| formula | symmetry | system | theory | HSE06 conduction band offset relative to rutile TiO2 [eV] | VBO relative to rutile TiO2 (HSE06, positive for a VBM below that of the rutile) [eV] | HSE06 minimum band offset relative to rutile TiO2 [eV] |
|---|---|---|---|---|---|---|
| TlScS2 | P63/mmc | (11-20) surface, against: TiO2 | band alignment (HSE06, as a correction to r2SCAN+rVV10) | 1.99 | -3.93 | -3.93 |